Simulation summary

r²SCAN run on thallium ytterbium sulfide TlYbS2 (No. 166), 300 K finished: cubic force at classical thermal amplitudes (% of harmonic) = 22, four-phonon scattering as a percentage of all scattering of heat-carrying phonons = 25, percentage contribution of tunneling to thermal conductivity = 4
r2SCAN+rVV10 run on CsAuPSeS2 (No. 12), 600 K finished: cubic force at classical thermal amplitudes (% of harmonic) = 27, four-phonon scattering as a percentage of all scattering of heat-carrying phonons = 17, percentage contribution of tunneling to thermal conductivity = 21
r²SCAN run on Li2MgGeO4 (Pmn21), at 600 K finished: cubic force at classical thermal amplitudes (% of harmonic) = 25, four-phonon scattering as a percentage of all scattering of heat-carrying phonons = 8, percentage contribution of tunneling to thermal conductivity = 7
r2SCAN+U run on Mg3Fe2O7 (Cmc21), at 300 K finished: cubic force at classical thermal amplitudes (% of harmonic) = 15, four-phonon scattering as a percentage of all scattering of heat-carrying phonons = 12, percentage contribution of tunneling to thermal conductivity = 22